Simulation summary

1. wurtzite AlN [No. 186], Zn–Ge complex ($\mathrm{Zn_{Al}}$–$\mathrm{Ge_{Al}}$), charge +1, spin 1/2, about C1 symmetry, nucleus: Al with 4 N at 1.87 to 1.90 Å, 1.9 Å from the atom with the most spin, the higher in isotropic coupling's size of 2 such: DD-PBE0 on HSE06 geometries (remark: the isotropic part lacks core polarization) ²⁷Al Fermi contact coupling A$_{iso}$ -23.9 MHz, axial part b of the aluminum-27 hyperfine interaction (A∥ = A$_{iso}$ + 2b) 0.98 MHz
2. alpha-Al$_2$O$_3$, interstitial Ru, charge -1, spin 1/2, about C1 symmetry, nucleus: Al with 4 O at 1.78 to 2.00 Å and 1 Ru at 2.28 Å, 2.28 Å from the atom with the most spin: r2SCAN on HSE06 geometries (remark: this charge is never the stable one; the isotropic part lacks core polarization) ²⁷Al Fermi contact coupling A$_{iso}$ -17.8 MHz, axial part b of the aluminum-27 hyperfine interaction (A∥ = A$_{iso}$ + 2b) 1.10 MHz